Calculated properties

monoclinic B$_{5}$CSi$_{4}$Ti$_{10}$ (Pm) (uniaxial strain ∥ [100]: -0.5%) was studied in r²SCAN, where its computed E$_{gap}$ equals 0.0 eV.

orthorhombic As$_{6}$GaIn$_{7}$P$_{2}$ (Pmm2) (+1% isotropic strain within the (001) plane) was studied in r²SCAN, where its computed E$_{gap}$ equals 0.2 eV.

Within AM05, Ni5AgIn9 (P31m) is found to have a computed E$_{gap}$ of 0.0 eV.

Within PBEsol, monoclinic Co$_{2}$CuPtSi$_{6}$Ti$_{2}$ (Pm) is found to have a computed E$_{gap}$ of 0.0 eV.

Within GW (G0W0@PBE), rhombohedral CNNaO (R3m) (+2.4% (0001) biaxial strain, out-of-plane dimension fixed) is found to have a computed E$_{gap}$ of 7.6 eV.

Within LDA, Bi2S3 (R-3c) is found to have a computed E$_{gap}$ of 0.9 eV. Experimentally, Bi2S3 (Pnma) has a band gap of 1.3 eV (298 K).

Within PBEsol+DMFT, Rh2Co3 (I4/mmm) is found to have a computed E$_{gap}$ of 0.0 eV.

Within MS0, tetragonal Al$_{3}$FeIr$_{2}$ (P4/mmm) is found to have a computed E$_{gap}$ of 0.0 eV.